Computed values

orthorhombic TaNi2B4 [No. 71]; DFT-HSE06; theoretical band gap 0.00 eV
tetragonal Ta2W2Co [No. 139]; PET-OMat-S (machine-learned potential) (remark: not the ground state); formation energy -0.08 eV per atom
monoclinic ordered Ti3Te0.5S0.5 [No. 6]; r2SCAN+rVV10; formation energy -0.66 eV per atom
orthorhombic Cs2AuSb [No. 63]; PET-OMat-S (machine-learned potential); lowest optical phonon at the zone centre (negative if imaginary) 31.39 cm⁻¹